- La2O3(0001) (hexagonal, hydroxylated, 10.0 OH/nm²), Zr atom (in C7H12NOZr; bonded to O, N and 5 C, and to 3 O of the surface) of the adsorbed product of the step O-Zr(C5H5)(NMe2)2* + H2O → O-Zr(C5H5)(NMe2)(OH)* + HNMe2 (earlier: ZrCp(NMe2)3 binds at O-H and loses NMe2 as HNMe2), 0.83 nm⁻² coverage: PBEsol ΔSCF on r2SCAN+rVV10 geometries (remark: its lab check passed, but had no case like this; one of several forms of this termination; the surface is metastable, as it has a lower form; its calibration, in a metal, may not carry over; the product may have lower forms; a little less sure, as it converged slowly; less sure for a transition metal in a compound) Zr 3d5/2 binding energy (referenced to the vacuum level of the adsorbate-free surface, calibrated to one measured line) 184.38 eV
- hydroxylated monoclinic ZrO2(-111), with 4.5 bridging OH per nm², surface Zr atom (bonded to 6 O, and to C of the adsorbate; 1.8 Å below the adsorbate-free surface's top heavy atom) beside reacted CF2 (split into CHFO (with OH from the slab, on Zr) and F (on Zr)), coverage 0.75 per nm²: HSE06 ΔSCF on r2SCAN+rVV10 geometries (remark: its lab check passed, but had no case like this; its calibration, in a metal, may not carry over; other products may be lower; less sure for a transition metal in a compound) Zr 3d5/2 binding energy (referenced to the vacuum level of the adsorbate-free surface, calibrated to one measured line) 186.11 eV